{"compound": "arsenic-antimony-tellurium glass (20 at.% As, 40 at.% Sb and 40 at.% Te)", "method": "r2SCAN+rVV10", "remark": "a learned potential made the glass; this method failed its lab check; its conductivities tend to be low", "Allen-Feldman thermal conductivity at 100 K [W/m·K]": 0.152, "Allen-Feldman thermal conductivity at 150 K [W/m·K]": 0.158, "Allen-Feldman thermal conductivity at 200 K [W/m·K]": 0.161, "Allen-Feldman thermal conductivity at 250 K [W/m·K]": 0.162, "Allen-Feldman thermal conductivity at 400 K [W/m·K]": 0.163, "Allen-Feldman thermal conductivity at 500 K [W/m·K]": 0.163}